DFT results

La4Zn2In (R-3m), (0001)-oriented surface, 8.4 Å thick film | HSE03 (remark: doubtful: it includes the strain energy of another functional's geometry) | γ_surf 0.70 J/m2
InAlGa3BP6 (Cm) | r²SCAN | average electron effective mass 0.25 m_e
Rh3Si (I4/mcm), (101) surface, 8.6 Å film | rev-vdW-DF2 (remark: doubtful: it includes the strain energy of another functional's geometry) | γ_surf 2.25 J/m2
Ge2Bi2Se5 (P-3m1) | MS0 (remark: doubtful: it includes the strain energy of another functional's geometry) | formation energy -0.23 eV/atom
KLiCu2Cl4 (I222), (001)-oriented surface, 12.0 Å thick film | r²SCAN | E_vac − E_VBM 5.36 eV
FeAl6Si2 (P-62m), Ge substituting for Si, 1 in 6 | r²SCAN | substitution energy E_sub -0.06 eV
LuScO3 (Pnma), (100) surface, 11.3 Å film | r²SCAN | theoretical lowest direct bandgap 3.697 eV
SmTlS2 (R-3m), (11-20)-oriented surface, 4.1 Å thick film | GGA-PBEsol | γ_surf 0.54 J/m2